r2SCAN+rVV10 run on SnSeS2 (P21/m) finished: formation energy = -0.17 eV per atom
r2SCAN meta-GGA run on μ-phase Ta6Ni7(01-12) finished: work function = 4.35 eV
r2SCAN meta-GGA run on Al3BC3(10-10) (P63cm) finished: surface energy = 1.89 J/m²
r2SCAN+rVV10 run on In2AlP3 (Cc) finished: bulk modulus = 77 GPa
HSE06 hybrid DFT run on OsSi2 (Cmce) finished: calculated least direct gap = 1.60 eV, calculated band gap with spin-orbit coupling = 1.45 eV [experiment: band gap 1.4 eV (orthorhombic)]
r2SCAN meta-GGA run on double perovskite Ba2InSbO6 finished: net magnetic moment = 0.00 μB per atom
r2SCAN meta-GGA run on Ag4P2S7 (C2/c) finished: net magnetic moment = 0.00 μB per atom
r2SCAN meta-GGA run on Mo2Zn9Ga3(01-11) (P-3m1) finished: work function = 4.22 eV
r2SCAN meta-GGA run on GeSiO4 (P3121) finished: hole self-trapping energy = 0.797 eV, depth of the self-trapped hole's level = 2.13 eV
r2SCAN meta-GGA run on SnMoO4 (I41md) finished: shear modulus = 98 GPa, Young's modulus = 258 GPa
r2SCAN+U run on Sr16Ni15MnO48 (Cm) (remark: the magnetic order is undecided) finished: net magnetic moment = 0.04 μB per atom
r2SCAN meta-GGA run on ilmenite-type ZnMnO3 finished: calculated band gap = 2.08 eV